DFT results

Q: What does r2SCAN on HSE06 geometries give for Li on Al's site next to Sc on Al's site in wurtzite AlN (space group P63mc) (charge +1, spin 3/2, about Cs symmetry, nucleus: N with 2 Al at 1.86 Å, 1 Li at 1.99 Å and 1 Sc at 2.03 Å, 3.28 Å from the atom with the most spin) (remark: in a test radical the isotropic part was over 25% off the all-electron value)?
A: The isotropic part of the nitrogen-14 hyperfine tensor is 8.48 MHz and the ¹⁴N anisotropic hyperfine constant b (A∥ = a + 2b) is 3.35 MHz.

Q: What does r²SCAN give for Mg on Si's site next to Sc on Si's site in 4H-SiC (space group P63mc) (4H polytype, charge -1, Cs symmetry, local vibrational mode: the 2nd highest of 3, mostly of atoms other than the defect's Mg, in a phonon gap) (remark: the ground state's spin is unsure)?
A: The fraction of the mode's kinetic energy on a C atom 2.08 Å from the defect's Mg atom is 0.38, the fraction of the mode's kinetic energy on a nearby C atom (larger contribution of 2 such atoms) is 0.18, the fraction of the mode's kinetic energy on a C atom 2.10 Å from the defect's Mg atom is 0.06, the fractional contribution of the defect's magnesium atom to the kinetic energy of the mode is 0.03 and the normalised kinetic energy distribution (KED) weight of the C atom contributing less to the mode out of 2 nearby is 0.03.

Task: estimate the HSE06-D3(BJ)//r2SCAN+rVV10 with a ωB97M-V cluster correction result for the reaction Si-N-H* + BCl3 → Si-N-BCl2* + HCl (next cycle's ligand exchange; following N-H* + SiCl4 → N-SiCl3* + HCl and then N-SiCl3* + NH3 → N-SiCl2(NH2)* + HCl and then N-SiCl2(NH2)* + NH3 → N-SiCl(NH2)2* + HCl and then N-SiCl(NH2)2* + NH3 → N-Si(NH2)3* + HCl; the grafted Si is bonded to one NH of the surface) on β-Si3N4(0001) functionalized with 6.0 NH2 and 6.0 NH per square nanometer (lateral cell size 1.50 nm²) (remark: r2SCAN+rVV10 missed its lab check on barriers).
Answer: highest minimum-to-saddle barrier 1.12 eV, transition-state energy relative to the separated reactants -0.72 eV, barrier of the reverse reaction (largest minimum-to-saddle energy rise) 0.24 eV and effective activation barrier E_eff (maximum height of any state above any preceding state, desorption included) 1.13 eV

Task: estimate the LC-ωPBE-D3(BJ)/SMD//B3LYP-D4 result for the aqueous cleavage of the Si-O bond of SiF-O at a bridgehead of the cage Si(OSiH2O)3SiH (a cluster model of SiO2) by HF with H3O⁺ (3 more waters included explicitly, 1 mol dm⁻³ etchant with its components already associated, proceeds associatively) (remark: this method missed its lab check; the change with temperature is unreliable).
Answer: log10(k_Eyring/s⁻¹) per bond at 80 °C with 1 mol/L pre-associated etchant 0.8

Q: What does RPBE//rev-vdW-DF2 give for the reaction CuCl* + Al* → AlCl* + Cu* on Al/Cu-terminated η2-CuAl(001) (axes b < c < a) (remark: this method puts whole depositions too far uphill)?
A: The reaction energy at infinite separation of the adsorbed species is 0.37 eV.

Q: What does rev-vdW-DF2 on r2SCAN+rVV10 geometries give for one Si atom on free-standing monolayer 1H-WS2 with a double S vacancy spanning both faces at minimum separation (remark: barely checked against measurements)?
A: The adsorption energy E_ads at the most favourable site (referenced to the free atom, positive means bound) is 3.72 eV and the energy relative to an adatom on the pristine sheet, at its deepest site is -2.37 eV.

Task: estimate the ωB97X-D3(BJ) result for the transition state of the gas-phase ligand exchange Nb(CH3O)5 + SiH3N(CH3)2 → Nb(N(CH3)2)(CH3O)4 + SiH3OCH3 (step 2 of 2 on the singlet surface).
Answer: Nb–O separation for the bond that undergoes scission in the reaction 3.20 Å, Nb–O Mayer BO (bond cleaved in the reaction) 0.04, Si–N separation for the bond that undergoes scission in the reaction 2.96 Å, Si–N Mayer BO (bond cleaved in the reaction) 0.07, separation of the niobium and nitrogen atoms between which the reaction forms a bond 2.01 Å and niobium-nitrogen bond order from Mayer analysis for the bond that the reaction forms 0.81

Q: What does HSE06-D3(BJ)//r2SCAN+rVV10 with a ωB97M-V cluster correction give for the reaction O-H* + SiH3Cl → O-SiH3* + HCl (first ligand exchange) on a-SiO2 (4.1 OH/nm²) (lateral cell size 1.45 nm²) (remark: not checked against measurements; one patch of a glass that a learned potential made)?
A: The initial-state adsorption energy ΔE_ads (negative if energetically favourable) is -0.63 eV, the reaction energy after byproduct desorption, relative to the separated reactants is -0.18 eV, the relative energy of the adsorbed product state before desorption (separated reactants = 0) is -0.60 eV and the ΔE for desorption of the volatile product is 0.42 eV.